Simulation summary

| formula | symmetry | case | observed | theory | remark | result |
|---|---|---|---|---|---|---|
| cristobalite-like boron orthophosphate | - | under uniaxial strain of +1% in the [100] direction | - | r2SCAN+D4 | - | average electron effective mass 0.56 m0 |
| In2AsSb | P3m1 | - | - | PBE+D4 | without LO-TO splitting | highest-frequency Γ mode without LO–TO splitting 204 cm⁻¹ |
| Cd2SeTe | P3m1 | - | - | DFT (LDA) | - | bulk modulus B0 49 GPa |
| boron nitride (BN) | P-6m2, #187 | - | BN (cubic, F-43m): shear modulus = 405 GPa (polycrystal, 298 K); BN (hexagonal, P63/mmc): Young's modulus = 33.9 GPa (ceramic, 296 K, hot-pressed, anisotropic, perpendicular direction) | rVV10 | - | Voigt–Reuss–Hill shear modulus 92.96 GPa; E_VRH 227.2 GPa; elastic stiffness constant C11 865.0 GPa; elastic stiffness constant C12 190.7 GPa; elastic stiffness constant C13 -0.97 GPa |
| InZnGaO4 | R3m, #160 | in the unit cell of GaCdInO4 | unstrained InZnGaO4 (R-3m): band gap = 3.5 eV (single crystal) | B3LYP | - | calculated band gap Eg 2.78 eV |
| Bi4S3Te3 | Immm, #71 | - | - | DFT (LDA) | - | volume 27.4 Å3/atom |
| AgNaH2O2 | Pma2, #28 | - | - | DFT-PBEsol | - | cell parameter a 6.239 angstrom; cell length b 6.663 angstrom; cell length c 2.936 angstrom; crystal density 4.487 g/cm^3; average nearest-neighbor distance 1.404 angstrom; shortest O–X distance (X in the first shell) 0.984 angstrom |
| Hf3Ru2 | P63/m | - | - | DFT-PBE | without LO-TO splitting | highest-frequency Γ mode without LO–TO splitting 362 cm⁻¹ |